Task: estimate the DFT (PBEsol) result for GaInO4Zn (R3m) (in the unit cell of GaCdInO4).
Answer: lowest q = 0 optical phonon frequency ν_opt (minus sign if imaginary) 85.84 1/cm

Q: What does PET-OMat-S (machine-learned potential) give for MoO6Tl2 (P-31m)?
A: The lowest q = 0 optical phonon frequency ν_opt (minus sign if imaginary) is 26.47 1/cm.

Task: estimate the PET-MAD-S 1.6+D3(BJ) (machine-learned potential) result for LiGaAsCl (I212121).
Answer: lowest q = 0 optical phonon frequency ν_opt (minus sign if imaginary) 80.10 1/cm

Task: estimate the DFT (PBE) result for HfO4Zr (P-4m2) ((001) biaxial strain, ε = +2%).
Answer: lowest q = 0 optical phonon frequency ν_opt (minus sign if imaginary) -54.84 1/cm and orientationally averaged electronic relative permittivity εr,∞ 5.296

Task: estimate the PET-MAD-S 1.6 (machine-learned potential) result for WMoSiN (Pmm2).
Answer: lowest q = 0 optical phonon frequency ν_opt (minus sign if imaginary) 159.3 1/cm

Q: What does PET-MAD-S 1.6 (machine-learned potential) give for Ba3Se6W (Fm-3m)?
A: The lowest q = 0 optical phonon frequency ν_opt (minus sign if imaginary) is -75.67 1/cm.

Task: estimate the r2SCAN meta-GGA result for cubic perovskite CaF3K.
Answer: lowest q = 0 optical phonon frequency ν_opt (minus sign if imaginary) -39.26 1/cm

Task: estimate the DFT-LDA result for AsGaPTl (Pmm2) (-1% strain applied along the [001] axis).
Answer: lowest q = 0 optical phonon frequency ν_opt (minus sign if imaginary) 49.79 1/cm